Simulation summary

1. zinc silicon nitride [R-3m]: PBE volume 8.8 Å³ per atom